Simulation summary

Task: estimate the HSE06 ΔSCF on r2SCAN+rVV10 geometries result for a Si atom (in C4H13N2O3Si; bonded to O and 2 N, and to O of the surface) of the adsorbed product of the step O-SiH(NMe2)2* + O3 → O-Si(NMe2)2(OOOH)* (earlier: SiH(NMe2)3 binds at O-H and loses NMe2 as HNMe2) on α-cristobalite SiO2(101) with 4.9 single silanols per nm² (coverage 0.61 per nm²) (remark: its lab check passed, but had no case like this; the product may have lower forms).
Answer: Si 2p3/2 binding energy (referenced to the vacuum level of the adsorbate-free surface, calibrated to one measured line) 107.86 eV and XPS chemical shift of Si 2p3/2 from the substrate component -0.83 eV

Q: What does r2SCAN+rVV10 with HSE06 band edges give for the point defect Cd_Pb in rock salt lead selenide (remark: this method missed its lab check)?
A: The stable dopant charge state q (the only one) is 0.00 e.

Q: What does HSE give for Zn_Ga-W_In in IGZO (InGaZnO4) (P2/m, no. 10) (Ga and Zn ordered in rows, charge +1, spin 1/2, on the In site with 6 O at a mean 2.19 Å, about C1 symmetry, nucleus: Zn with 5 O at 1.96 to 2.25 Å, part of the defect, 3.68 Å from the atom with the most spin) (remark: the isotropic part lacks core polarization)?
A: The smallest-magnitude principal value of the ⁶⁷Zn hyperfine tensor is 1.08 MHz, the principal component of A(⁶⁷Zn) with the second-largest absolute value is 1.17 MHz and the zinc-67 hyperfine interaction along the principal axis of strongest coupling is 1.34 MHz.

Q: What does r²SCAN give for Va_Al-Sc_Al in θ-alumina (in the lowest form on its migration path) (remark: a rival form or path lies close; not checked against measurements)?
A: The min eig(Pij), elastic dipole tensor, q = -3, EF − E_VBM = 0 (positive for expansion) is -9.1 eV, the P2 (principal elastic dipole components ordered P1 ≤ P2 ≤ P3, positive = expansive), q = -3, EF = E_VBM is 11.0 eV and the maximum eigenvalue of the elastic dipole tensor Pij for q = -3 and EF = E_VBM (positive = expansive) is 18.8 eV.

Task: estimate the r2SCAN+rVV10//rev-vdW-DF2 result for the reaction chd* → cyclo[CH2CHCHCHCHCH]* + H* on Ru(0001) precovered with 1.3 PhEt per nm² (1.59 nm² cell, PhEt: ethylbenzene, chd: 1,3-cyclohexadiene) (remark: the same calculation in rev-vdW-DF2 missed its lab check on clean surfaces' barriers; the clean surface's cell may differ in width; the top lies below the separated reactants or products).
Answer: ETS(covered) − ETS(clean), both relative to the gas phase 0.48 eV

Q: What does r2SCAN molecular dynamics give for one impact of a neutral 50 eV Ar atom on aminated monoclinic HfO2(001), with 3.8 bridging NH2 and 3.8 bridging OH per nm², after adding 3.8 HF per nm² (incident along the normal, on a line that passes 0.12 Å from F 0.3 Å above the top and 1.94 Å from Hf 0.8 Å below the top, slab at 0 K, depths below the host's highest atom, negative above it) (remark: the total energy wasn't well conserved; one trajectory, not a mean)?
A: The substrate kinetic energy Ek at 30 fs is 24.96 eV, the substrate kinetic energy Ek at 61.1 fs is 21.64 eV, the substrate kinetic energy Ek at 97.1 fs is 14.96 eV, the substrate kinetic energy Ek at 110.6 fs is 17.61 eV, the substrate kinetic energy Ek at 124.1 fs is 17.03 eV and the substrate kinetic energy Ek at 151.1 fs is 19.32 eV.

Task: estimate the optB86b-vdW on r2SCAN geometries result for dissolved Bi in molybdenum phosphide (MoP) (P-6m2, no. 187) (rich limits set by the pure elements or spontaneous vacancies, ignoring other compounds) (remark: the same calculation in r2SCAN missed its lab check; this route is in doubt).
Answer: equilibrium Ea for Mo-vacancy-assisted diffusion from the ground-state site, Mo-rich 8.37 eV and Q (V_Mo mechanism, equilibrium, P-rich, from the most stable site) 4.36 eV

Task: estimate the HISS result for Hf on Si's site near the interface of HfO2 on Si(001) (1.3 Å into the Si from interface 2, the lower (001) face of Si against HfO2, at a site bonded to 4 Si) (remark: one site in one model; shallow levels aren't counted; includes a wider rearrangement of the stack; its depth differs with its charge).
Answer: equilibrium trap charge state with EF at Ev of Si 2 e and stable charge state at the Si CBM -2 e